DFT results

Calculations on an O atom (bonded to 2 In and 1 Zn at 1.96 to 2.13 Å) in a-InGaZnO<sub>4</sub> model prepared by cooling at 270 K/ps (quenched structure 6, no defects) with r²SCAN (remark: such values missed their lab check; a learned potential made the glass) yield a nuclear quadrupole coupling constant C_Q of ¹⁷O of 5.64 MHz and an asymmetry parameter η of the electric field gradient tensor of 0.87.